Calculated properties

freestanding (010)-oriented ZrO2 thin film 6 cation layers thick, cut from the ferroelectric orthorhombic Pca2_1 phase, polar axis along c, 2×1 supercell, clean surfaces, 2 Al substituting for Zr in the second cation layer, 1 O vacancy, both per 54 Å² supercell; PBEsol on r2SCAN+rVV10 geometries (remark: not checked against measurements); solution energy E_sol with respect to α-alumina and monoclinic ZrO2: 0.583 eV per Al; ΔE_vac(doped) − ΔE_vac(undoped) with ΔE_vac taken as dopant-side face minus far face: -0.42 eV